First-principles data

compound & space group & system & functional & Curie temperature from linear response [K] \\
\hline
Fe6CoGe & R-3m & transition: Curie & r2SCAN linear response, Monte Carlo & 1712 \\
C14 Zn$_{2}$Ti & - & transition: Curie & r2SCAN linear response, Monte Carlo & 386 \\